DFT results

[r2SCAN with HSE06's shift] amorphous Al51Sc49 oxide (remark: a learned potential made the glass): calculated Tauc gap energy ET = 5.65 eV, real part of the refractive index at 633 nm = 1.904
[r2SCAN with HSE06's shift] glassy SiYAlOxNy (Si:Y:Al = 39:36:25, O:N = 80:20) (remark: a learned potential made the glass): calculated Tauc gap energy ET = 5.14 eV, real part of the refractive index at 633 nm = 1.836
[r2SCAN with HSE06's shift] glassy Ba0.36Al0.35Hf0.29O1.465 (remark: a learned potential made the glass): calculated Tauc gap energy ET = 5.37 eV, real part of the refractive index at 633 nm = 1.823
[r2SCAN with HSE06's shift] amorphous Hf48Ta27Al25 oxide (remark: a learned potential made the glass): calculated Tauc gap energy ET = 4.84 eV, real part of the refractive index at 633 nm = 2.059
[r2SCAN with HSE06's shift] glassy Si0.79Ti0.16Mg0.05O1.95 (remark: a learned potential made the glass): calculated Tauc gap energy ET = 5.01 eV, real part of the refractive index at 633 nm = 1.547
[r2SCAN with HSE06's shift] glassy Si0.71Ge0.21Al0.08O1.96 (remark: a learned potential made the glass): calculated Tauc gap energy ET = 5.46 eV, real part of the refractive index at 633 nm = 1.495
[r2SCAN with HSE06's shift] glassy La0.44Zr0.26Al0.24Hf0.06O1.66 (remark: a learned potential made the glass): calculated Tauc gap energy ET = 5.43 eV, real part of the refractive index at 633 nm = 2.002
[r2SCAN with HSE06's shift] amorphous Hf54Al32Y14 oxynitride with 22% N (remark: a learned potential made the glass): calculated Tauc gap energy ET = 4.12 eV, real part of the refractive index at 633 nm = 2.103
[r2SCAN with HSE06's shift] amorphous Ge10Se66Te24 (remark: a learned potential made the glass; this method failed a lab check: Tauc gap, between like materials): calculated Tauc gap energy ET = 1.18 eV
[r2SCAN with HSE06's shift] glassy In6Sb60Se5Te29 (remark: a learned potential made the glass; this method failed a lab check: Tauc gap, between like materials): calculated Tauc gap energy ET = 0.249 eV
[r2SCAN with HSE06's shift] amorphous Hf49Ba30Ti13Al8 oxide (remark: a learned potential made the glass): calculated Tauc gap energy ET = 4.76 eV, real part of the refractive index at 633 nm = 1.955
[r2SCAN with HSE06's shift] glassy HfAlYSiOxNy (Hf:Al:Y:Si = 40:29:17:14, O:N = 63:37) (remark: a learned potential made the glass): calculated Tauc gap energy ET = 3.88 eV, real part of the refractive index at 633 nm = 2.111